When monoclinic C₄H₈MnN₂O₆ in C2/c is calculated with r²SCAN+U+rVV10, the density of states effective mass for electrons is 6.5 m_e, the effective density of states in the conduction band at 300 K is 4.1e+20 per cm³, the separation between the lowest conduction band and the next one of the same spin is 0.00 eV, the hole effective mass is 18 m_e, the valence band DOS mass is 12 m_e and the valence band effective density of states N_v at 300 K is 1e+21 per cm³.

We ran DFT-r2SCAN on monoclinic Sb₃O₄F in P2₁/c and found that its density of states effective mass for electrons is 2.6 m_e, its effective density of states in the conduction band at 300 K is 1e+20 per cm³, its energy separation to the next conduction band is 0.00 eV, its hole effective mass is 1.8 m_e, its valence band DOS mass is 1.8 m_e and its valence band effective density of states N_v at 300 K is 6e+19 per cm³.

We ran DFT-r2SCAN on orthorhombic Nd₃BiO₄Cl₄ in Pmm2 and found that its density of states effective mass for electrons is 0.95 m_e, its effective density of states in the conduction band at 300 K is 2.3e+19 per cm³, its energy separation to the next conduction band is 0.61 eV, its hole effective mass is 2.2 m_e, its valence band DOS mass is 2.3 m_e and its valence band effective density of states N_v at 300 K is 8.6e+19 per cm³.

When SbSeF in P3m1 is calculated with r²SCAN+rVV10, the density of states effective mass for electrons is 0.22 m_e, the effective density of states in the conduction band at 300 K is 2.6e+18 per cm³, the energy separation to the next conduction band is 2.02 eV, the hole effective mass is 0.58 m_e, the valence band DOS mass is 1.2 m_e and the valence band effective density of states N_v at 300 K is 3.3e+19 per cm³.

We ran DFT-r2SCAN on ruarsite (RuAsS) in P21/c and found that its density of states effective mass for electrons is 1.9 m_e, its effective density of states in the conduction band at 300 K is 6.4e+19 per cm³, its energy separation to the next conduction band is 0.06 eV, its hole effective mass is 1.2 m_e, its valence band DOS mass is 2.7 m_e and its valence band effective density of states N_v at 300 K is 1.1e+20 per cm³.

We ran DFT-r2SCAN on monoclinic RbTa(PO₄)₂ in C2/m and found that its density of states effective mass for electrons is 2.4 m_e, its effective density of states in the conduction band at 300 K is 9.3e+19 per cm³, its energy separation to the next conduction band is 0.16 eV, its hole effective mass is 4.3 m_e, its valence band DOS mass is 5.8 m_e and its valence band effective density of states N_v at 300 K is 3.5e+20 per cm³.

When monoclinic Na₂PdF₅ in C2/m is calculated with DFT-r2SCAN, the density of states effective mass for electrons is 6.9 m_e, the effective density of states in the conduction band at 300 K is 4.6e+20 per cm³, the separation between the lowest conduction band and the next one of the same spin is 0.11 eV, the hole effective mass is 0.58 m_e, the valence band DOS mass is 5.0 m_e and the valence band effective density of states N_v at 300 K is 2.8e+20 per cm³.

We ran DFT-r2SCAN on tetragonal Ca₄SnS₅ in I4/mmm and found that its density of states effective mass for electrons is 0.74 m_e, its effective density of states in the conduction band at 300 K is 1.6e+19 per cm³, its energy separation to the next conduction band is 0.89 eV, its hole effective mass is 0.12 m_e, its valence band DOS mass is 0.58 m_e and its valence band effective density of states N_v at 300 K is 1.1e+19 per cm³.

We ran r²SCAN+rVV10 on C10H8Cu2N8 in P21/c and found that its density of states effective mass for electrons is 2.8 m_e, its effective density of states in the conduction band at 300 K is 1.2e+20 per cm³, its energy separation to the next conduction band is 0.21 eV, its hole effective mass is 9.4 m_e, its valence band DOS mass is 10 m_e and its valence band effective density of states N_v at 300 K is 7.9e+20 per cm³.

We ran r²SCAN+U+rVV10 on trigonal CsBiVCl₆ in P312 and found that its density of states effective mass for electrons is 2.6 m_e, its effective density of states in the conduction band at 300 K is 1.1e+20 per cm³, its separation between the lowest conduction band and the next one of the same spin is 0.28 eV, its energy separation to the opposite-spin conduction band minimum is 0.04 eV, its hole effective mass is 29 m_e and its valence band DOS mass is 9.5 m_e.

When C14H2F10N2 in P21/c is calculated with r²SCAN+rVV10, the density of states effective mass for electrons is 4.9 m_e, the effective density of states in the conduction band at 300 K is 2.7e+20 per cm³, the energy separation to the next conduction band is 0.00 eV, the hole effective mass is 21 m_e, the valence band DOS mass is 14 m_e and the valence band effective density of states N_v at 300 K is 1.2e+21 per cm³.

When orthorhombic Tl₂InCl₃ in Cmcm is calculated with r²SCAN+rVV10, the density of states effective mass for electrons is 1.4 m_e, the effective density of states in the conduction band at 300 K is 4e+19 per cm³, the energy separation to the next conduction band is 0.00 eV, the hole effective mass is 1.5 m_e, the valence band DOS mass is 5.0 m_e and the valence band effective density of states N_v at 300 K is 2.8e+20 per cm³.